* Tl$_2$ZrF$_6$ (space group #164), at 2.5 GPa: HSE06+BSE binding energy E$_b$ of the lowest-energy direct exciton 0.784 eV, E$_{opt}$ (first bright exciton) 5.367 eV, n at 589 nm including e–h interaction 1.962